compound  system  functional  remark  Maxwellian electron-impact ionization rate coefficient at T_e = 2 eV [m³/s]  Maxwellian electron-impact ionization rate coefficient at T_e = 3 eV [m³/s]  Maxwellian electron-impact ionization rate coefficient at T_e = 5 eV [m³/s]  Maxwellian electron-impact ionization rate coefficient at T_e = 10 eV [m³/s]
gaseous Rh(dmae)  name: (2-dimethylaminoethoxo)rhodium  binary-encounter-Bethe (BEB) theory on G0W0 levels//ωB97X-D3(BJ)  not checked against measurements; a ground state's spin is unsure; spin-contaminated  2.5e-15  1.2e-14  5.2e-14  2.1e-13
gaseous ScH(tBu)2  name: bis(tert-butyl)hydridoscandium  binary-encounter-Bethe (BEB) theory on G0W0 levels//ωB97X-D3(BJ)  not checked against measurements  1.5e-15  9e-15  4.8e-14  2.2e-13
gaseous SnCl2(OtBu)  name: (tert-butoxo)dichlorotin  binary-encounter-Bethe (BEB) theory on G0W0 levels//ωB97X-D3(BJ)  not checked against measurements  4.7e-16  4.3e-15  3e-14  1.6e-13
gaseous C2H  name: ethynyl radical  binary-encounter-Bethe (BEB) theory on G0W0 levels//ωB97X-D3(BJ)  not checked against measurements  7.2e-17  7.1e-16  5.1e-15  2.8e-14
gaseous AsHEt  name: ethylhydridoarsenic  binary-encounter-Bethe (BEB) theory on G0W0 levels//ωB97X-D3(BJ)  not checked against measurements  4.5e-16  3.2e-15  1.8e-14  8.5e-14
gaseous Se(NMe2)  name: (dimethylamido)selenium  binary-encounter-Bethe (BEB) theory on G0W0 levels//ωB97X-D3(BJ)  not checked against measurements  8.1e-16  4.8e-15  2.4e-14  1e-13
gaseous Mo(iPrCp)H2  name: dihydrido(isopropylcyclopentadienyl)molybdenum  binary-encounter-Bethe (BEB) theory on G0W0 levels//ωB97X-D3(BJ)  not checked against measurements  1.3e-15  8.3e-15  4.6e-14  2.1e-13
gaseous FeCp(SiH3)(CO)  name: carbonyl(cyclopentadienyl)(silyl)iron  binary-encounter-Bethe (BEB) theory on G0W0 levels//ωB97X-D3(BJ)  not checked against measurements  8.2e-16  5.6e-15  3.2e-14  1.6e-13
gaseous Ge(OH)(iPr-amd)  name: (N,N'-diisopropylacetamidinato)(hydroxo)germanium  binary-encounter-Bethe (BEB) theory on Hartree-Fock orbitals with an ωB97M-V threshold  not checked against measurements  9.1e-16  6.1e-15  3.6e-14  1.9e-13
gaseous CoH(CO)2  name: dicarbonylhydridocobalt  binary-encounter-Bethe (BEB) theory on G0W0 levels//ωB97X-D3(BJ)  not checked against measurements  3.4e-16  2.2e-15  1.2e-14  6.3e-14
gaseous InMe2Et  name: ethyldimethylindium  binary-encounter-Bethe (BEB) theory on G0W0 levels//ωB97X-D3(BJ)  not checked against measurements  5.7e-16  4.2e-15  2.6e-14  1.3e-13
gaseous LaPhCl2  name: dichloro(phenyl)lanthanum  binary-encounter-Bethe (BEB) theory on Hartree-Fock orbitals with an ωB97M-V threshold  not checked against measurements  8.2e-16  6.1e-15  3.7e-14  1.8e-13
gaseous Mo(NtBu)H  name: (tert-butylimido)hydridomolybdenum  binary-encounter-Bethe (BEB) theory on G0W0 levels//ωB97X-D3(BJ)  not checked against measurements  9.8e-16  6.3e-15  3.5e-14  1.6e-13
gaseous SiH(NHtBu)2  name: bis(tert-butylamido)hydridosilicon  binary-encounter-Bethe (BEB) theory on G0W0 levels//ωB97X-D3(BJ)  not checked against measurements  1.2e-15  7.8e-15  4.6e-14  2.3e-13
gaseous HfH2F  name: fluorodihydridohafnium  binary-encounter-Bethe (BEB) theory on G0W0 levels//ωB97X-D3(BJ)  not checked against measurements; a structure keeps a stray imaginary mode  4.3e-16  2.7e-15  1.4e-14  5.9e-14
gaseous YCl2(OSiMe3)  name: dichloro(trimethylsiloxo)yttrium  binary-encounter-Bethe (BEB) theory on Hartree-Fock orbitals with an ωB97M-V threshold  not checked against measurements  4.2e-16  3.9e-15  2.9e-14  1.6e-13
gaseous V(OMe)2  name: dimethoxovanadium  binary-encounter-Bethe (BEB) theory on G0W0 levels//ωB97X-D3(BJ)  not checked against measurements  5.9e-16  3.8e-15  2.1e-14  1e-13